| Formula | Case | Theory | Remark | Shortest Cu–Cu bond [angstrom] | Cu-Cu bond length (max) [angstrom] | Interatomic distance of the Cu-Zn bond (substrate to adsorbate) [angstrom] |
|---|---|---|---|---|---|---|
| clean Cu(110) | surface Cu atom (bonded to 7 Cu, and to Zn of the adsorbate; level with the adsorbate-free surface's top heavy atom; one of 4 alike) beside the adsorbed product of the step ZnEt2 → ZnEt* + Et*, surface coverage 0.93 nm⁻² | r²SCAN+rVV10 | the product may have lower forms | 2.44 | 2.56 | 2.58 |